First-principles data

With HSE06 at r2SCAN's lattice, we obtain for the (Be_Ga–F_N) defect complex in gallium mononitride (charge +1, Cs symmetry, local vibrational mode: the highest of 5) a harmonic wavenumber of 801 cm-1.
With DFT-PBEsol, we obtain for the band of the antisymmetric deformation of CH3 bonded to O (2 modes per cell) at the reacting site after the step O-HfCl3* + MeOH → O-HfCl2(OMe)* + HCl (earlier: HfCl4 binds at O-H and loses Cl as HCl) on (101) surface of α-cristobalite SiO2 with 4.9 Q³ silanols/nm² (1.6 nm² cell) (remark: such values missed their lab check in r2SCAN+rVV10; the product may have lower forms) a harmonic wavenumber (intensity-weighted mean) of 1423 cm-1.
With r2SCAN+rVV10, we obtain for the band of the Al-F stretch of F bonded to two Al (one mode per cell) at the reacting site after the step MoF6 → MoF5* + F* on pristine Al(111) slab (1.1 nm² cell) (remark: such values missed their lab check in r2SCAN+rVV10; the product may have lower forms) a harmonic wavenumber of 480 cm-1.
With r2SCAN+rVV10, we obtain for the band of the Ga-O stretch of O bonded to Ga and Hf (mixed with the Hf-O stretch of O bonded to Ga and Hf; one mode per cell) at the reacting site after the step O-H* + HfCl4 → O-HfCl3* + HCl on amorphous InGaZnO4 slab bearing 6.9 OH per square nanometer of surface (1.2 nm² cell) (remark: such values missed their lab check in r2SCAN+rVV10; one small patch, and a learned potential made the glass; the product may have lower forms) a harmonic wavenumber of 479 cm-1 and a harmonic wavenumber with D in place of H of 481 cm-1.
With rev-vdW-DF2, we obtain for the band of the antisymmetric C-H stretch of CH3 bonded to N (the higher in wavenumber of 2 such; one mode per cell) at the reacting site after the step SiMe3(NMe2) → SiMe3* + NMe2* on bare (0001) surface of hexagonal La2O3 (1.2 nm² cell) (remark: such values missed their lab check in r2SCAN+rVV10; the product may have lower forms) a harmonic wavenumber of 2938 cm-1.
Calculations on the band of the bend of SiH bonded to two Ge and Si (the lower in wavenumber of 2 such; one mode per cell) at the reacting site after the step BH3(g) → BH2* + H* (at the two atoms of one dimer (bare Si and bare Si)) on clean (001) surface of Si0.5Ge0.5, 2×1-reconstructed (2.5 nm² cell) with rev-vdW-DF2 (remark: the product may have lower forms) yield a harmonic wavenumber of 526 cm-1.
With DFT-PBEsol, we obtain for the band of the C-H stretch of CH3 bonded to N (2 modes per cell) at the reacting site after the step SiMe3(NMe2) → SiMe3* + NMe2* on bare Cu(100) (1.0 nm² cell) (remark: such values missed their lab check in r2SCAN+rVV10; the product may have lower forms) a harmonic wavenumber (intensity-weighted mean) of 2895 cm-1.
Calculations on the band of the N-H stretch of weakly hydrogen-bonded NH bonded to three Al (one mode per cell) at the reacting site before the step N-H* + N-Hf(NH2)3* → (N)2Hf(NH2)2* + NH3 (earlier: HfCl4 binds at N-H and loses Cl as HCl, then NH3 replaces the grafted group's Cl with NH2, releasing HCl (three times)) on saturated AlN(10-10) with one Al–NH2 bond per topmost Al and one N–H bond per topmost N (0.9 nm² cell) with DFT-PBEsol (remark: another conformer than in r2SCAN+rVV10) yield a harmonic wavenumber of 3268 cm-1.
With rev-vdW-DF2, we obtain for the band of the C-H stretch of CH bonded to two C and Pt (4 modes per cell) at the reacting site after the step Pt(MeCp)Me3 → C9H15Pt* + H* (Pt(MeCp)Me3 dissociates at a C-H bond of the ring's methyl) on Ru(0001) + 1/4 ML O (hcp hollows, 2×2) (1.0 nm² cell) (remark: such values missed their lab check in r2SCAN+rVV10; the product may have lower forms) a harmonic wavenumber (intensity-weighted mean) of 3140 cm-1.
With DFT-PBEsol, we obtain for the band of the rock of CH3 bonded to C (mixed with the C-C stretch of CH3 bonded to C; the highest in wavenumber of 8 such; 2 modes per cell) at the reacting site after the step SiH3(NiPr2) → SiH3* + NiPr2* on pristine Mo(110) slab (1.1 nm² cell) (remark: such values missed their lab check in r2SCAN+rVV10; the product may have lower forms) a harmonic wavenumber (intensity-weighted mean) of 1142 cm-1.
Calculations on the band of the rock of CH3 bonded to N (mixed with the bend of OH bonded to two Al; the 2nd highest in wavenumber of 3 such; 2 modes per cell) at the reacting site before the step O-H* + O-SiMe2(NMe2)* → (O)2SiMe2* + HNMe2 (earlier: SiMe2(NMe2)2 binds at O-H and loses NMe2 as HNMe2) on α-Al2O3(0001) (hydroxylated, bridging OH: 15.3 nm⁻²) (1.4 nm² cell) with r2SCAN+rVV10 (remark: such values missed their lab check in r2SCAN+rVV10) yield a harmonic wavenumber (intensity-weighted mean) of 1173 cm-1 and a harmonic wavenumber with D in place of H of 908 cm-1.
With HSE06 at r2SCAN's lattice, we obtain for the (Be_In–O_P) defect complex in indium monophosphide (charge +2, Cs symmetry, local vibrational mode: the highest of 8 found about its light atoms, shared by the defect's Be and O) a harmonic wavenumber (64-site cell, one k-point) of 1080 cm-1.
With RPBE at r2SCAN's lattice, we obtain for the (Mg_Si–Sc_Si) defect complex in 4H-carborundum [No. 186] (4H polytype, charge -1, Cs symmetry, local vibrational mode: the 3rd highest of 3, mostly of atoms other than the defect's Mg, in a phonon gap) (remark: its lab check passed, but had no case like this; the ground state's spin is unsure) a harmonic wavenumber of 663 cm-1.
With PBEsol at r2SCAN's lattice, we obtain for the P_S defect in zincblende zinc monosulfide (charge 0, D2d but nearly Td symmetry, local vibrational mode: the only one, 2-fold degenerate, in a phonon gap) (remark: its lab check passed, but had no case like this; the cell may be too small; may depend on the cell's size and k-points) a harmonic wavenumber of 249 cm-1.
Calculations on the band of the antisymmetric Hf-O stretch of O bonded to three Hf (mixed with the Hf-F stretch of F bonded to Hf; one mode per cell) on amorphous HfO2 with 6.7 F atoms/nm² (1.2 nm² cell) with rev-vdW-DF2 (remark: such values missed their lab check in r2SCAN+rVV10; one small patch, and a learned potential made the glass) yield a harmonic wavenumber of 673 cm-1.
Calculations on the band of the antisymmetric N-H stretch of NH2 bonded to Si (one mode per cell) at the reacting site before the step N-H* + N-Hf(NH2)3* → (N)2Hf(NH2)2* + NH3 (earlier: HfCl4 binds at N-H and loses Cl as HCl, then NH3 replaces the grafted group's Cl with NH2, releasing HCl (three times)) on β-Si3N4(0001) with 6.0 NH2/nm² and 6.0 NH/nm² (1.5 nm² cell) with DFT-PBEsol (remark: such values missed their lab check in r2SCAN+rVV10) yield a harmonic wavenumber of 3495 cm-1.